First-principles data

crystal, space group, functional, bulk modulus [GPa]
trigonal In2Mg3S6, No. 164, r2SCAN meta-GGA, 31